Calculated properties

Na₂H₄TeO₆ in Fdd2 was studied in r²SCAN+rVV10, where its density equals 3.55 g/cm³, its energy above competing phases equals 25 meV/atom and its cohesive energy equals 3.76 eV/atom.
TbAuSi in P6₃/mmc was studied in PBE, where its volume equals 21.0 Å³ per atom.
Within r2SCAN, NaPd in P6̄m2 is found to have a volume of 17.1 Å³ per atom.
Within r2SCAN, Bi₅Se₂S₃I₅ in Cm is found to have a magnetic moment of 0.00 μB per atom.
Co₂SbO₆ in P3̄1m was studied in r²SCAN+U, where its formation energy equals -1.22 eV per atom.
Within r2SCAN, KSc₂F₇ in Cmmm is found to have a bulk modulus of 83 GPa.
GdPdCd in P6̄2m was studied in r2SCAN, where its density equals 9.48 g/cm³, its energy above competing phases equals -11 meV/atom, its cohesive energy equals 3.75 eV/atom and its states at Fermi level equals 0.60 per eV per atom.
Within r2SCAN, NiCo₂SiS₄ in I4̄2m is found to have a density of 4.05 g/cm³, a cohesive energy of 4.34 eV/atom and a states at Fermi level of 0.101 per eV per atom.